Within rev-vdW-DF2, a substitutional Ag impurity at a lattice site 4.1 Å beneath the (111) surface of Cu is found to have a height of Ag above the clean surface's top atoms of -4.10 Å, a displacement of Ag from the lattice site of 0.05 Å, a distance from Ag to the nearest Cu of 2.59 Å, a Bader charge of Ag of -0.18 e and a largest displacement of a host atom of 0.12 Å.